Computed values

Compound & Case & Theory & Remark & log10 of the reactive uptake coefficient at 300 °C, excluding site blocking by the layer \\
\hline
cleavage of HCN* into CH* and N* on Ru(0001) with 9.8 CH per nm² preadsorbed & slab cell with a surface area of 1.02 nm² & harmonic transition-state theory on optB88-vdW//rev-vdW-DF2 & the same calculation in rev-vdW-DF2 missed its lab check on clean surfaces' barriers; any barrier to entering the layer is left out & -0.7 \\
BH$_3$* dissociation to BH$_2$* + H* on (CH$_3$)$_3$CN/Mo(110) with 2.9 (CH$_3$)$_3$CN species/nm² & slab cell with a surface area of 1.75 nm² & harmonic transition-state theory on r2SCAN+rVV10//rev-vdW-DF2 & the same calculation in rev-vdW-DF2 missed its lab check on clean surfaces' barriers; the barrier may be too high, as the path starts above the reactants' lowest state; any barrier to entering the layer is left out & 0.0 \\